Computed values

[transition-state theory on rev-vdW-DF2//r2SCAN+rVV10] AlN(0001) 2×2 (N adatoms, H-covered), reaction SiH4(g) + H* → SiH3* + H2(g) (exchange with a surface group; the molecule's H atom bonds to the surface group's H atom, and the rest of the molecule stays on the surface) at a surface N adatom, surface supercell of 1.00 nm² (remark: not checked against measurements): log10(rate/s⁻¹) per free site from the gas at 1 Torr, 1100 °C = -5.6, log10(rate/s⁻¹) per free site from the gas at 1 Torr, 1350 °C = -4.2, log10(rate/s⁻¹) per free site from the gas at 1 Torr, 1600 °C = -3.1